DFT results

Compound, Space group, System, Method, Remark, Mean density of states in a window of roughly ±0.2 eV centred on EF [states/eV per atom]
RuRh₅Al₆, #71, "(001) facet, 12.6 Å film", MGGAC, -, 0.323
ZrS, P4/nmm, "(100) surface, 5.4 Å film", r2SCAN+SOC, -, 0.912
Ag2Cu7, R-3, "(11-20) surface, 9.1 Å film", HSE06, doubtful, 0.249
Zr₂Rh₂Ag, #127, -, r²SCAN, doubtful, 0.744
Ba2Zn, I4/mmm, "(110) surface, 14.3 Å film", r2SCAN+SOC, -, 1.047
TaRh, #129, "(001) facet, 17.9 Å film", PBEsol+SOC, -, 1.003
Y₃Au₂Ge₄, #12, "(010) facet, 8.7 Å film", PBEsol, -, 0.436
IrPt4Pd3, I4/mmm, "(100) surface, 9.7 Å film", LDA, doubtful, 1.747